Formula  Space group  Case  Functional  Remark  Result  measured
ordered Hf0.5Zr0.5N  P4/mmm  (110) facet, 9.1 Å film  DFT (PBEsol)  -  WF 2.2 eV  -
InGaAlSb3  P3m1  (11-20) facet, 6.7 Å film  HSE06 hybrid DFT  -  E_vac − E_CBM 4.5 eV  -
ilmenite-type lithium metaarsenate  R-3  (11-20) facet, 7.2 Å film  DFT-LDA  -  ionization potential 7.9 eV  -
ordered GaTe0.5Se0.5  P3m1  -  MACE-MPA-0+D3(BJ) (machine-learned potential)  -  cell volume per atom 27 Å³ per atom  -
Mg2CdZn3O6  R3  -  SevenNet-0 (machine-learned potential)  -  incompressibility 118 GPa  -
ZrSn3S8  R-3m  Se substituting for S (next to 3 Sn), 1 in 16  SevenNet-0 (machine-learned potential)  -  substitution energy E_sub 0.0 eV  -
TiBrCl  P4/nmm  (100) facet, 4.6 Å film  DFT (PBE)  -  E_vac − E_CBM 3.2 eV  -
TiAs2 (titanium diarsenide)  Pnnm  (010) facet, 3.3 Å film  r2SCAN meta-GGA  -  WF 4.3 eV  -
AuSn2  Pbca  neutral Sn_Au defect, 24-atom cell, Sn-rich  PW91  doubtful: it includes the strain energy of another functional's geometry  formation energy E_f 1.3 eV  -
Ti3Si3N8  P-6  -  DFT (PBE)  -  unit cell dimension a 8.080 angstrom; lattice parameter c 3.052 angstrom  -
Cd5ZnSe6  R3  neutral V_Cd defect (site 3 of 3), 24-atom cell  DFT (PBE)  doubtful: the moment doesn't fit the electron count, so bands are partly filled on this k-mesh  calculated largest gap near EF 0.667 eV; calculated ε(lowest unoccupied) − ε(highest occupied) 0.000 eV  -
InTe (indium monotelluride)  R3m  2D sheet, 3 layers  PBE0@PBE  doubtful  ionization potential 5.4 eV  -
rock salt lanthanum antimonide  Fm-3m  neutral V_Sb defect, 32-atom cell  DFT-LDA  -  DOS near EF (about ±0.4 eV) 0.322 states/eV per atom  -
ordered Sr0.5Ca0.5H2  Pmn2_1  (100) facet, 3.7 Å film  PBE0@PBE  -  ionization potential 6.2 eV  -
Cd2HgS2Se  P3m1  (11-20) facet, 8.6 Å film  PET-OMAD-S (machine-learned potential)  -  specific surface energy 0.3 J/m2  -
Pb4SnTe5  R-3m  (11-20) facet, 9.1 Å film  HSE06 hybrid DFT  -  calculated min. direct gap 1.334 eV  Pb0.8Sn0.2Te (alloy, Fm-3m): band gap 0.21 eV (300 K, p-type, electrolyte contact, near-surface region, capacitance-voltage extrapolation)
Y3Sc4InN8  Pm  neutral V_Sc defect (site 3 of 4), 32-atom cell  DFT (PBE)  doubtful: the moment doesn't fit the electron count, so bands are partly filled on this k-mesh  calculated largest gap near EF 0.790 eV; calculated ε(lowest unoccupied) − ε(highest occupied) 0.000 eV  -
SnGe2O6  C2/c  (001) facet, 5.3 Å film  LAK  -  ionization potential 7.3 eV  -
Pd (palladium)  -  -  revTPSS  doubtful  DOS near EF (about ±0.4 eV) 1.658 states/eV per atom  -
Cd2Hg4S3Te3  P3m1  Se_S defect (next to 3 Cd and 1 Hg), 1 in 9  DFT (PBEsol)  -  substitution energy E_sub 0.0 eV  -
HfVH4  R-3m  neutral Hf_V defect, 24-atom cell, from the pure elements  r2SCAN meta-GGA  doubtful: it includes the strain energy of another functional's geometry  formation energy E_f -0.9 eV  -
WSSe  -  neutral S vacancy in a sheet, 36-atom cell  HSE06@PBE  doubtful  ionization potential 5.9 eV  -
Li2TaNbO6  R3  neutral V_Ta defect, 40-atom cell  vdW-DF-C09  -  total spin moment per cell 5 μ_B; largest local spin magnetic moment μ_spin 1.000 μ_B  -
Sn2Hf3GeSi2O16  Pmm2  -  DFT (PBEsol)  -  mass density 7.411 g/cm3; average nearest-neighbor distance ⟨dNN⟩ 1.888 angstrom; unit cell dimension a 6.523 angstrom; unit-cell edge length b 6.534 angstrom; lattice parameter c 6.086 angstrom; mean bond length at the Ge site for 6-fold coordination 1.950 angstrom  -
diamond-cubic Ge  Fd-3m  (110) surface, 6.0 Å film, hydrogen-capped  SCAN  -  E_vac − E_CBM 3.4 eV  -
BeSnP2  -  (110)-oriented slab, about 10 Å thick (on the ordered crystal's own axes), with As for the outermost P  PBE+D3  -  ionization potential 4.9 eV  -
ordered Sn0.5Si0.5  P1  -  DFT (PBEsol)  -  mass density 5.135 g/cm3; average nearest-neighbor distance ⟨dNN⟩ 2.490 angstrom; unit cell dimension a 6.141 angstrom; unit-cell edge length b 6.312 angstrom; lattice parameter c 6.312 angstrom; mean bond length at the Si site for 4-fold coordination 2.561 angstrom  -
BaSrHf2O6  Cmcm  -  MACE-MPA-0+D3(BJ) (machine-learned potential)  -  arithmetic mean of the Voigt and Reuss shear moduli 91.88 GPa; Young's modulus E in the Hill approximation 231.5 GPa; νH 0.260; aggregate compressional wave velocity VP 5.977 km s⁻¹; shear sound speed (polycrystalline) 3.404 km s⁻¹; Debye temperature (elastic) 465.2 K  -
CSi7  P-4m2  neutral Si_C defect, 32-atom cell  DFT (PBE)  -  DOS near EF (about ±0.4 eV) 0.067 states/eV per atom  -
TiPbS2Se2  P3m1  vanadium substituting for Pb, 1 in 4  rev-vdW-DF2  -  substitution energy E_sub -3.0 eV  -
alpha-lead difluoride  -  (001) facet, 11.5 Å film  revTPSS  -  ionization potential 6.3 eV  -
hcp Al  P63/mmc  (10-10) surface, 12.3 Å film  revPBE+D3(BJ)  -  specific surface energy 1.5 J/m2  Al (Fm-3m): mean surface energy 1.08 J/m² (solid at melting point)